Formula	Space group	System	Functional	Remark	Result
4H-SiC	P63mc	interstitial C next to interstitial F, 4H polytype, charge -2, Cs symmetry	HSE06 at r²SCAN's lattice	further local modes may be missing	d(C–C) at the defect 1.439 Å; average F–Si bond length over 3 bonds to the defect F 1.917 Å
2H-molybdenum disulfide	P6₃/mmc	complex formed by carbon replacing sulfur and carbon replacing sulfur (C(S)–C(S)), 2H structure, lattice constants fixed to experiment, defect charge 0, point group D3h	r2SCAN	-	d(C–C) at the defect 1.708 Å; total spin moment m_spin 0 Bohr magnetons
polar orthorhombic hafnium oxide	Pca2₁	complex formed by carbon replacing oxygen and carbon replacing oxygen (C(O)–C(O)), net charge +4, oxygen site of coordination number 4, defect symmetry C1	r2SCAN	-	d(C–C) at the defect 1.345 Å; total spin moment m_spin 0 Bohr magnetons
pristine β-Si₃N₄(0001)	-	C atom (in C2F2; bonded to C and F, and to Si of the surface) of reacted hexafluorobutadiene (split into C2F3 (on N and Si), C2F2 (on N and Si) and F (on Si)), 0.67 nm⁻² coverage	r²SCAN+rVV10	the surface is metastable, as it has a lower form; other products may be lower	C–C bond length 1.35 Å; d_C-F 1.35 Å; C–Si(surf) bond length 1.83 Å; vertical offset Δz from the highest non-H atom of the pre-adsorption surface 1.1 Å
cubic diamond (carbon)	-	complex formed by a carbon interstitial and substitutional silicon (Cᵢ–Si(C)), q = +1, point group C1, approximately Cs	HSE06 at r²SCAN's lattice	-	carbon–carbon bond distance (shortest in the defect centre) 1.298 Å